Simulation summary

r²SCAN predicts that Co2AlSiGe (Cm) has a density of states N(E) averaged over approximately E_F ± 0.4 eV of 0.345 states/eV per atom and a ΔH_mix relative to Co2AlSi2 (P-3m1) and Co2AlGe2 (P-3m1) of 14.12 meV/atom.

GGA-PBEsol predicts that a neutral Ga-on-Cu antisite in CuGaSn2O6 (R3) (40-atom cell) (remark: doubtful: the average over energy may be far from the value at the Fermi level itself, and can even change the other way) has a density of states N(E) averaged over approximately E_F ± 0.4 eV of 0.161 states/eV per atom.

HSE predicts that a neutral Sr vacancy in SrCuSi3 (I4mm) (25-atom cell) has a density of states N(E) averaged over approximately E_F ± 0.4 eV of 0.241 states/eV per atom.

DFT-LDA predicts that Ag substituting for Au in Au2Bi3 (P63/mmc) (1 in 12) has a density of states N(E) averaged over approximately E_F ± 0.4 eV of 0.388 states/eV per atom.

HSEsol predicts that cubic perovskite strontium ferrate(IV) (Pm-3m) has a density of states N(E) averaged over approximately E_F ± 0.4 eV of 0.076 states/eV per atom, a degree of spin polarisation around E_F of 99.48 % and a max. atomic spin moment m_s of 3.575 μ_B. Experiment gives it an ordered moment of 2.7 μB (cubic perovskite, for Fe, spiral order, near-stoichiometric oxygen).

HSE predicts that a Li-for-Ga substitution (9-fold site) in LaPt6Ga4 (P-6m2) (1 out of 12) has a density of states N(E) averaged over approximately E_F ± 0.4 eV of 0.328 states/eV per atom.

r²SCAN predicts that delta′-NbN (P63/mmc) has a density of states N(E) averaged over approximately E_F ± 0.4 eV of 0.306 states/eV per atom.

GGA-PBEsol gives Sc5Si3 (P63/mcm) a density of states N(E) averaged over approximately E_F ± 0.4 eV of 0.696 states/eV per atom.

HSE predicts that K substituting for Ca in BaCaCuBiO5 (P4mm) (1 in 4) has a density of states N(E) averaged over approximately E_F ± 0.4 eV of 0.052 states/eV per atom, a degree of spin polarisation around E_F of 11.88 % and a max. atomic spin moment m_s of 0.743 μ_B.

SG4 gives neutral Zn on the La site (17-fold site) in La3Au3Zn8 (P-1) (28 atoms per supercell) a density of states N(E) averaged over approximately E_F ± 0.4 eV of 0.492 states/eV per atom.

r²SCAN gives a neutral La interstitial in LaNiGe (P4/nmm) (24-atom cell) a density of states N(E) averaged over approximately E_F ± 0.4 eV of 0.691 states/eV per atom.

DFT-LDA gives neutral Fe on the Pt site (next to 8 Fe and 4 Pt) in Fe5Pt3 (Cmmm) (32 atoms per supercell) a density of states N(E) averaged over approximately E_F ± 0.4 eV of 1.052 states/eV per atom, a degree of spin polarisation around E_F of -49.81 %, a net magnetic moment of the simulation cell (spin only) of 62.47 μ_B and a max. atomic spin moment m_s of 2.807 μ_B.

GGA-PBEsol gives a Ga-for-As substitution in Ag3AsO4 (silver arsenate) (P-43n) (1 out of 4) a density of states N(E) averaged over approximately E_F ± 0.4 eV of 0.431 states/eV per atom.

GGA-PBEsol gives a B-for-C substitution (4-fold site) in Zr2Al2Si2C5 (R-3m) (1 out of 15) a density of states N(E) averaged over approximately E_F ± 0.4 eV of 0.126 states/eV per atom.

GGA-PBEsol predicts that a Mo-for-Ti substitution in ordered Zr0.5Ti0.5TaN2 (Pmm2) (1 out of 4) has a density of states N(E) averaged over approximately E_F ± 0.4 eV of 0.339 states/eV per atom.

SCAN gives a neutral Zr vacancy in HfZrCGe (P-6m2) (32-atom cell) a density of states N(E) averaged over approximately E_F ± 0.4 eV of 0.297 states/eV per atom.

r2SCAN+SOC gives ordered Ta0.25Nb0.75Mo (Pmmm) a density of states N(E) averaged over approximately E_F ± 0.4 eV of 0.689 states/eV per atom.

GGA-PBEsol predicts that a neutral Al vacancy (next to 8 Al, 1 Nb and 3 Ti) in TiNbAl6 (C2/m) (24 atoms per supercell) has a density of states N(E) averaged over approximately E_F ± 0.4 eV of 0.498 states/eV per atom.

HSE gives a neutral In vacancy (site 4 of 4) in In4Ga2P3Sb3 (P1) (36 atoms per supercell) a density of states N(E) averaged over approximately E_F ± 0.4 eV of 0.191 states/eV per atom.

HSE predicts that a Ta-for-Ti substitution (8-fold site) in Ti4WRu3 (P4/mmm) (1 out of 16) has a density of states N(E) averaged over approximately E_F ± 0.4 eV of 0.379 states/eV per atom.

GGA-PBEsol gives Bi substituting for Sn (next to 1 Ge and 3 Sn) in Sn5Ge4Si3 (Cm) (1 in 15) a density of states N(E) averaged over approximately E_F ± 0.4 eV of 0.233 states/eV per atom.

OFR2 gives Mg3Ir2PtIn3 (P-62m) a density of states N(E) averaged over approximately E_F ± 0.4 eV of 0.426 states/eV per atom.

r²SCAN predicts that a neutral Pd vacancy (site 1 of 5) in Pd12NiSn3 (P4/mmm) (32 atoms per supercell) has a density of states N(E) averaged over approximately E_F ± 0.4 eV of 0.607 states/eV per atom, a degree of spin polarisation around E_F of -19.40 %, a net magnetic moment of the simulation cell (spin only) of 3.64 μ_B and a max. atomic spin moment m_s of 1.105 μ_B.

OFR2 predicts that MnNi3 (P63/mmc) has a density of states N(E) averaged over approximately E_F ± 0.4 eV of 1.004 states/eV per atom, a degree of spin polarisation around E_F of -15.77 % and a max. atomic spin moment m_s of 3.436 μ_B. Measurements on MnNi3 (Pm-3m) find an ordered moment of 3.15 μB (for Mn, atomically ordered alloy, approximate value).